Crystal, Space group, Method, Result
Tl2WBr4Cl2, "C2/m, monoclinic", r2SCAN+U+rVV10, E above hull 0.0 meV/atom; mass per unit volume 6.26 g cm⁻³
Li5CoN2Br, "P4/mmm, tetragonal", DFT (r2SCAN), E(VB) − E(VB−1) in the spin channel of the valence-band maximum 0.00 eV
Gd2Ge2O7 (gadolinium digermanate), "P-1, triclinic", DFT (r2SCAN), electron effective mass me* at 17° to [1−10] 0.51 m_e; electron effective mass me* at 12° to [011] 0.55 m_e; electron effective mass me* at 26° to [11−1] 0.56 m_e
C15H16O2S2, P-1, r2SCAN+rVV10, enthalpy of formation -0.13 eV/atom
SrCuV2O7, "Pnma, orthorhombic", r2SCAN+U, distance between the nearest vanadium and oxygen atoms 1.61 angstrom; distance between the nearest copper and oxygen atoms 1.94 angstrom; distance between the nearest strontium and oxygen atoms 2.53 angstrom
KTe2O6, "C2/m, monoclinic", r2SCAN shifted to the HSE06 gap, theoretical onset energy in excess of the band gap Eg 0.26 eV; photon energy hν at the 10 per micron onset of direct absorption 4.06 eV; α at 589 nm (direct transitions only) 0.00 per μm; maximum theoretical PV efficiency for a 0.5-micrometer-thick absorber (direct absorption only) 7.4 %
La4AgGa2, "R-3m, rhombohedral", DFT (r2SCAN), La 5d PDOS per atom integrated over occupied states 2.1; occupied La 5d band center relative to the Fermi level -1.46 eV; La 4f PDOS per atom integrated over occupied states 0.1; occupied La 4f band center relative to the Fermi level -0.93 eV; Ag 4d PDOS per atom integrated over occupied states 9.7; occupied Ag 4d band center relative to the Fermi level -4.93 eV
WMo2Se2S4, "P-6m2, hexagonal", r2SCAN+rVV10, distance between the nearest molybdenum and sulfur atoms 2.41 angstrom; distance between the nearest tungsten and selenium atoms 2.51 angstrom
SrMg5Cu2, "Immm, orthorhombic", DFT (r2SCAN), ⟨q_Bader⟩(Sr) 1.33 e; ⟨q_Bader⟩(Mg) 1.05 e; ⟨q_Bader⟩(Cu) -3.29 e
ordered spinel Li2NiMn3O8, -, r2SCAN+U, average Bader volume of Li 3.1 Å3; average Bader volume of Ni 8.9 Å3; average Bader volume of Mn 6.6 Å3; average Bader volume of O 12.7 Å3
NaAlCrF6, Imma, r2SCAN+U, magnetization 0.41 T
Ba5Mg4Si4, "I4/m, tetragonal", DFT (r2SCAN), theoretical band gap 0.00 eV